* bare Si(001)-2×1, band of the umbrella of GeH3 bonded to Ge (one mode per cell) at the reacting site after the step GeH4(g) → GeH3* + H* (at neighbouring atoms of two dimers in one row (bare Si and bare Ge)), 2.4 nm² cell: rev-vdW-DF2 (remark: the product may have lower forms) harmonic vibrational wavenumber ν̃ 736 cm^-1